Simulation summary

The point defect Cr_Ga in wurtzite GaN in P6₃mc, no. 186 (charge 0, spin 3/2, about C1 symmetry, nucleus: Ga with 4 N at 1.94 to 1.95 Å, 3.21 Å from the atom with the most spin) was studied in r2SCAN on HSE06 geometries, where its nuclear quadrupole coupling constant (NQCC) of gallium-69 equals -2.29 MHz and its site spin magnetisation (Voronoi-cell integration) equals 0.015 electrons.